Computed values

Within r2SCAN+rVV10, a Ti$_{5}$Se$_{4}$(100)/Cu$_{3}$TaTe$_{4}$(110) stack (remark: this method failed a lab check: work of separation) is found to have an interface separation energy of 0.668 J/m^2.

Within r2SCAN+rVV10, a PdCoO$_{2}$(01$\bar{1}$2)/tetragonal GeO$_{2}$(110) stack (remark: this method failed a lab check: work of separation) is found to have an interface separation energy of 1.59 J/m^2.

P4/nmm ZrSiSe(001) on I-42d ZnSnAs2(100) was studied in r2SCAN+rVV10 (remark: this method failed a lab check: work of separation), where its interface separation energy equals 0.207 J/m^2.

Within r2SCAN+rVV10, I4/mmm Pt2Si(101) on Pnma Co2Si(001) is found to have an interface separation energy of 3.37 J/m^2, a shortest nearest-neighbor distance across the interface of 2.31 Å and a contact potential difference of 0.289 eV.

a ZnO(0001)A/MgAl$_{2}$Se$_{4}$(0001) stack was studied in r2SCAN+rVV10, where its interface separation energy equals 1.05 J/m^2, its shortest nearest-neighbor distance across the interface equals 1.77 Å and its interface dipole potential equals 0.528 eV.

Measurements on Pd on MgO find a work of adhesion of 1.11 J/m² ((100) face, solid metal particles, ultrahigh vacuum, HRTEM particle shape). the MgO(001)/Pd(001) interface was studied in r2SCAN+rVV10 (remark: this method failed a lab check: a work of adhesion's change between two substrates), where its work of interfacial separation per unit area equals 1.07 J/m^2, its metal–substrate work of adhesion W$_{a}$ (not exceeding 2σ_metal) equals 1.07 J/m^2 and its equilibrium contact angle equals 119 degrees.

a V$_{2}$GaC(10$\bar{1}$0)/AlInAs$_{2}$(100) [zincblende (110)] stack was studied in r2SCAN+rVV10 (remark: this method failed a lab check: work of separation), where its interface separation energy equals 1.02 J/m^2.

Within r2SCAN+rVV10, a Cu(100)/CdP$_{2}$(010) stack, lattice match 3 (remark: this method failed a lab check: work of separation) is found to have an interface separation energy of 1.62 J/m^2.

an InSe(0001) [P$\bar{6}$m2]/BeS(111)B stack was studied in r2SCAN+rVV10, where its interface separation energy equals 0.354 J/m^2, its shortest nearest-neighbor distance across the interface equals 2.38 Å and its interface dipole potential equals -1.17 eV.

a Co$_{2}$MnSi(110)/Bi$_{2}$S$_{3}$(100) stack was studied in r2SCAN+rVV10 (remark: this method failed a lab check: work of separation), where its interface separation energy equals 1.57 J/m^2.

Fddd TiSi2(111) on P4/nmm SnO(001) was studied in r2SCAN+rVV10 (remark: this method failed a lab check: work of separation), where its interface separation energy equals 0.497 J/m^2.

Within r2SCAN+rVV10, P3m1 CuScS2(11-20) on F-43m TiPtSn(100) is found to have an interface separation energy of 1.96 J/m^2, a shortest nearest-neighbor distance across the interface of 2.48 Å and an interface dipole potential of -0.116 eV.

Within r2SCAN+rVV10, Cmcm BaPdS2(110) on P63/mmc WS2(0001) is found to have an interface separation energy of 0.378 J/m^2, a shortest nearest-neighbor distance across the interface of 3.32 Å and an interface dipole potential of -0.824 eV.

a CaSnF$_{6}$(01$\bar{1}$2)/InGa$_{3}$N$_{4}$(010) [wurtzite (11-20)] stack was studied in r2SCAN+rVV10, where its interface separation energy equals 1.60 J/m^2, its shortest nearest-neighbor distance across the interface equals 1.94 Å and its interface dipole potential equals 0.354 eV.

Within r2SCAN+rVV10, a SrMg$_{2}$Sb$_{2}$(0001)/Ca$_{4}$P$_{2}$O(110) stack, lattice match 2 is found to have an interface separation energy of 1.30 J/m^2, a shortest nearest-neighbor distance across the interface of 1.98 Å and an interface dipole potential of 1.94 eV.

Within r2SCAN+rVV10, a V$_{3}$Sb(110)/TiTe$_{2}$(0001) stack is found to have an interface separation energy of 2.37 J/m^2, a shortest nearest-neighbor distance across the interface of 2.56 Å and a contact potential difference of -1.16 eV.